At the r2SCAN level, a sheet of SnCdSe2 shows a hole mass (harmonic mean over directions) of 0.665 m_e.

According to PBEsol, AlAs3Ga2 (P-4m2) (ε_biax = +3% in the (110) plane) has a hole mass (harmonic mean over directions) of 0.074 m_e and a mean in-plane stress, positive in tension of 3.000 GPa.

At the rev-vdW-DF2 level, Ca2AlTaO6 (P4/mmm) shows a hole mass (harmonic mean over directions) of 1.237 m_e.

According to PBE, CdMg2O4Zn (Pm) has a hole mass (harmonic mean over directions) of 0.856 m_e.

At the PBE level, Cs2F6Ti (P-3m1) (remark: doubtful) shows a hole mass (harmonic mean over directions) of 4.054 m_e.

According to PBE+D3, MgO3Sn (Pnma) (remark: doubtful) has a hole mass (harmonic mean over directions) of 1.134 m_e.

At the LDA level, AuCs (Pm-3m) (under uniaxial strain of -2.25% in the [111] direction, other dimensions fixed) shows a hole mass (harmonic mean over directions) of 0.087 m_e, an energy relative to the unstrained cell of 2.427 meV/atom and a uniaxial stress, positive in tension of -1.059 GPa.

At the PBE+D3(BJ) level, BiS3Sb (C2) (ε_biax = +3.6% in the (100) plane) (remark: doubtful: it relaxed to a cell whose proportions differ from the given one's by over 8%) shows a hole mass (harmonic mean over directions) of 0.737 m_e, an energy relative to the unstrained cell of 12.54 meV/atom and a mean in-plane stress, positive in tension of 2.120 GPa.